[r²SCAN+rVV10] Mo(110) (clean surface), inhibitor layer of tris(dimethylamino)(methyl)silane (bound by SiMe(NMe2)3 → SiC5H15N2* + C2H6N*), 1.54 nm² periodic slab, molecular surface concentration 0.7 nm⁻²: mean Si-Mo bond length to the surface = 2.54 Å, mean N-Mo bond length to the surface = 2.31 Å, mean Bader (QTAIM) charge of a molecule's largest adsorbed fragment = -0.39 e, change in the surface-normal dipole moment per cell compared with the uninhibited surface, positive if its positive end is on the vacuum side = 1.11 e Å